ωB97X-D3(BJ) predicts that the gas-phase reaction HfCl4 + cyclo[OSiH2OSiH2] → Hf(OSiH2OSiH2Cl)Cl3 (second reactant: a molecular model of a siloxane ring of two Si; surface modeled: silica) has an activation entropy at 298 K and 1 bar (from separated reactants, singlet path) of -154.0 J/(mol K) and a zero-point contribution to the activation enthalpy (from separated reactants, singlet path) of 3.4 kJ/mol.

ωB97X-D3(BJ) predicts that the gas-phase protolysis Ni(CH2CHCH2)2 + CH3OH → Ni(CH2CHCH2)(CH3O) + CH3CHCH2 has an activation entropy at 298 K and 1 bar (from separated reactants, singlet path) of -153.5 J/(mol K) and a zero-point contribution to the activation enthalpy (from separated reactants, singlet path) of -7.4 kJ/mol.

ωB97X-D3(BJ) gives the gas-phase abstraction Ru(PhEt)(chd) + H → Ru(cyclo[CH2CHCHCHCHCH])(PhEt) + H2 (PhEt: ethylbenzene, chd: 1,3-cyclohexadiene) an activation entropy at 298 K and 1 bar (from separated reactants, doublet path) of -102.7 J/(mol K) and a zero-point contribution to the activation enthalpy (from separated reactants, doublet path) of -6.4 kJ/mol.

ωB97X-D3(BJ) predicts that the gas-phase reaction between RhCl(PF₃)₂ and CH₃ yielding Rh(PF₃)₂ and CH₃Cl by abstraction has an activation entropy at 298 K and 1 bar (from separated reactants, doublet path) of -134.1 J/(mol K) and a zero-point contribution to the activation enthalpy (from separated reactants, doublet path) of 12.2 kJ/mol.

ωB97X-D3(BJ) gives the gas-phase reaction between RuCl₄ and SiH₃ yielding RuCl₃ and SiH₃Cl by abstraction (remark: a ground state's spin is unsure) an activation entropy at 298 K and 1 bar (from separated reactants, doublet path) of -101.5 J/(mol K) and a zero-point contribution to the activation enthalpy (from separated reactants, doublet path) of 2.3 kJ/mol.

ωB97X-D3(BJ) gives the gas-phase oxidative addition Mo(CH2CHCH2)Cp(CO) + SiH2Cl2 → Mo(CH2CHCH2)(SiH2Cl)CpCl(CO) an activation entropy at 298 K and 1 bar (from separated reactants, singlet path) of -200.4 J/(mol K) and a zero-point contribution to the activation enthalpy (from separated reactants, singlet path) of 7.4 kJ/mol.

ωB97X-D3(BJ) predicts that the abstraction reaction TaF₅ + H → TaF₄ + HF in the gas phase has an activation entropy at 298 K and 1 bar (from separated reactants, doublet path) of -89.2 J/(mol K) and a zero-point contribution to the activation enthalpy (from separated reactants, doublet path) of 11.6 kJ/mol.

ωB97X-D3(BJ) gives the gas-phase ligand exchange TaF5 + SiCl4 → TaClF4 + SiCl3F an activation entropy at 298 K and 1 bar (from separated reactants, singlet path) of -165.7 J/(mol K) and a zero-point contribution to the activation enthalpy (from separated reactants, singlet path) of 2.6 kJ/mol.

ωB97X-D3(BJ) gives RhCl(PF₃) + N₂O → RhOCl(PF₃) + N₂ (O transfer, gas phase) an activation entropy at 298 K and 1 bar (from separated reactants, triplet path) of -138.7 J/(mol K) and a zero-point contribution to the activation enthalpy (from separated reactants, triplet path) of -3.8 kJ/mol.

ωB97X-D3(BJ) predicts that the gas-phase addition Ta((CH3)3CN)(N(CH3)2)3 + N2H4 → Ta((CH3)3CNH)(N(CH3)2)3(NH2NH) has an activation entropy at 298 K and 1 bar (from separated reactants, singlet path) of -172.2 J/(mol K) and a zero-point contribution to the activation enthalpy (from separated reactants, singlet path) of -6.8 kJ/mol.

ωB97X-D3(BJ) gives MoOCl₃ + SiH₄ → Mo(SiH₃)(OH)Cl₃ (addition, gas phase) an activation entropy at 298 K and 1 bar (from separated reactants, doublet path) of -161.7 J/(mol K) and a zero-point contribution to the activation enthalpy (from separated reactants, doublet path) of 2.0 kJ/mol.

ωB97X-D3(BJ) predicts that the gas-phase proton-transfer reaction ZrCl₄ + HI → ZrCl₃I + HCl has an activation entropy at 298 K and 1 bar (from separated reactants, singlet path) of -132.7 J/(mol K) and a zero-point contribution to the activation enthalpy (from separated reactants, singlet path) of -2.6 kJ/mol.

ωB97X-D3(BJ) gives the gas-phase silylation Si(OCH3)4 + SiH4 → CH3OSi(OCH3)(SiH3)OCH3 + CH3OH an activation entropy at 298 K and 1 bar (from separated reactants, singlet path) of -149.9 J/(mol K) and a zero-point contribution to the activation enthalpy (from separated reactants, singlet path) of 3.5 kJ/mol.

ωB97X-D3(BJ) predicts that the gas-phase reaction MoCl5 + B(OH)(OSiH3)2 → Mo(OB(OSiH3)2)Cl4 + HCl (second reactant: a molecular model of boron's hydroxyl; surface modeled: silica) has an activation entropy at 298 K and 1 bar (from separated reactants, doublet path) of -188.5 J/(mol K) and a zero-point contribution to the activation enthalpy (from separated reactants, doublet path) of -12.3 kJ/mol.

ωB97X-D3(BJ) predicts that the gas-phase silylation Pt(CH3)3Cp + Si2H6 → Pt(SiH3)(CH3)2Cp + SiH3CH3 has an activation entropy at 298 K and 1 bar (from separated reactants, singlet path) of -206.7 J/(mol K) and a zero-point contribution to the activation enthalpy (from separated reactants, singlet path) of 8.0 kJ/mol.

ωB97X-D3(BJ) predicts that the gas-phase reaction HF + cyclo[CH2SiH2CH2SiH2] → CH3SiH2CH2SiH2F (second reactant: a molecular model of a carbosilane ring of two Si; surface modeled: a low-k organosilicate) has an activation entropy at 298 K and 1 bar (from separated reactants, singlet path) of -133.6 J/(mol K) and a zero-point contribution to the activation enthalpy (from separated reactants, singlet path) of -0.5 kJ/mol.

ωB97X-D3(BJ) predicts that the gas-phase proton-transfer reaction MoO₂Cl₂ + N₂H₄ → MoO₂(NH₂NH)Cl + HCl has an activation entropy at 298 K and 1 bar (from separated reactants, singlet path) of -176.2 J/(mol K) and a zero-point contribution to the activation enthalpy (from separated reactants, singlet path) of 0.7 kJ/mol.

ωB97X-D3(BJ) predicts that SiF₄ + Si₂H₆ → SiHF₃ + SiH₃SiH₂F (gas-phase ligand exchange) has an activation entropy at 298 K and 1 bar (from separated reactants, singlet path) of -142.7 J/(mol K) and a zero-point contribution to the activation enthalpy (from separated reactants, singlet path) of 6.2 kJ/mol.

ωB97X-D3(BJ) predicts that the gas-phase protolysis Si(CH3)3(N(CH3)2) + HCl → SiCl(CH3)2(N(CH3)2) + CH4 has an activation entropy at 298 K and 1 bar (from separated reactants, singlet path) of -161.9 J/(mol K) and a zero-point contribution to the activation enthalpy (from separated reactants, singlet path) of 9.7 kJ/mol.

ωB97X-D3(BJ) gives the gas-phase proton-transfer reaction MoCl₅ + HI → MoCl₄I + HCl an activation entropy at 298 K and 1 bar (from separated reactants, doublet path) of -153.7 J/(mol K) and a zero-point contribution to the activation enthalpy (from separated reactants, doublet path) of -1.8 kJ/mol.

ωB97X-D3(BJ) gives TaF₅ + SiH₂I₂ → TaF₄I + SiH₂FI (gas-phase ligand exchange) an activation entropy at 298 K and 1 bar (from separated reactants, singlet path) of -172.3 J/(mol K) and a zero-point contribution to the activation enthalpy (from separated reactants, singlet path) of 3.2 kJ/mol.

ωB97X-D3(BJ) predicts that the gas-phase reaction MoOF4 + Si(OH)(NH2)3 → MoO(OSi(NH2)3)F3 + HF (second reactant: a molecular model of a silanol on nitride; surface modeled: silicon nitride) has an activation entropy at 298 K and 1 bar (from separated reactants, singlet path) of -182.1 J/(mol K) and a zero-point contribution to the activation enthalpy (from separated reactants, singlet path) of -4.4 kJ/mol.

ωB97X-D3(BJ) gives the gas-phase proton-transfer reaction TaF₅ + N₂H₄ → Ta(NH₂NH)F₄ + HF an activation entropy at 298 K and 1 bar (from separated reactants, singlet path) of -170.2 J/(mol K) and a zero-point contribution to the activation enthalpy (from separated reactants, singlet path) of -4.7 kJ/mol.

ωB97X-D3(BJ) predicts that the gas-phase oxidative addition WCp2 + SiH2Cl2 → WH(SiHCl2)Cp2 (remark: spin-contaminated) has an activation entropy at 298 K and 1 bar (from separated reactants, singlet path) of -185.4 J/(mol K) and a zero-point contribution to the activation enthalpy (from separated reactants, singlet path) of 2.4 kJ/mol.

ωB97X-D3(BJ) predicts that the gas-phase protolysis SiH2Cl2 + CH3OH → SiHCl2OCH3 + H2 has an activation entropy at 298 K and 1 bar (from separated reactants, singlet path) of -159.0 J/(mol K) and a zero-point contribution to the activation enthalpy (from separated reactants, singlet path) of -5.0 kJ/mol.

ωB97X-D3(BJ) gives the gas-phase proton-transfer reaction SiBr₄ + HCOOH → SiBr₃OCHO + HBr an activation entropy at 298 K and 1 bar (from separated reactants, singlet path) of -169.8 J/(mol K) and a zero-point contribution to the activation enthalpy (from separated reactants, singlet path) of -4.7 kJ/mol.

ωB97X-D3(BJ) predicts that the gas-phase ligand exchange Rh(acac)(cod) + SiH2Cl2 → Rh(cod)Cl + SiH2ClOC(CH3)(CHC(CH3)(O)) (acac: acetylacetonate, cod: 1,5-cyclooctadiene) has an activation entropy at 298 K and 1 bar (from separated reactants, singlet path) of -184.9 J/(mol K) and a zero-point contribution to the activation enthalpy (from separated reactants, singlet path) of 3.3 kJ/mol.

ωB97X-D3(BJ) predicts that SiCl₄ + Zn(C₂H₅)₂ → SiCl₃CH₂CH₃ + Zn(C₂H₅)Cl (gas-phase ligand exchange) has an activation entropy at 298 K and 1 bar (from separated reactants, singlet path) of -176.0 J/(mol K) and a zero-point contribution to the activation enthalpy (from separated reactants, singlet path) of 3.1 kJ/mol.

ωB97X-D3(BJ) predicts that the insertion SiH₂Cl₂(g) + SiCl₂(g) → SiH₂ClSiCl₃(g) has an activation entropy at 298 K and 1 bar (from separated reactants, singlet path) of -171.0 J/(mol K) and a zero-point contribution to the activation enthalpy (from separated reactants, singlet path) of 2.2 kJ/mol.

ωB97X-D3(BJ) gives the gas-phase reaction WCl5 + Si(OH)2(OSiH3)2 → W(OSi(OH)(OSiH3)2)Cl4 + HCl (second reactant: a molecular model of a geminal silanol; surface modeled: silica) an activation entropy at 298 K and 1 bar (from separated reactants, doublet path) of -205.8 J/(mol K) and a zero-point contribution to the activation enthalpy (from separated reactants, doublet path) of -7.4 kJ/mol.

ωB97X-D3(BJ) gives ligand exchange between IrF₆ and SiH₃N(CH₃)₂ to give Ir(N(CH₃)₂)F₅ and SiH₃F in the gas phase an activation entropy at 298 K and 1 bar (from separated reactants, quartet path) of -138.4 J/(mol K) and a zero-point contribution to the activation enthalpy (from separated reactants, quartet path) of -4.6 kJ/mol.

ωB97X-D3(BJ) predicts that the gas-phase silylation SiH(N(CH3)2)3 + SiH4 → CH3N(CH3)Si(N(CH3)2)(SiH3)N(CH3)CH3 + H2 has an activation entropy at 298 K and 1 bar (from separated reactants, singlet path) of -158.4 J/(mol K) and a zero-point contribution to the activation enthalpy (from separated reactants, singlet path) of 3.3 kJ/mol.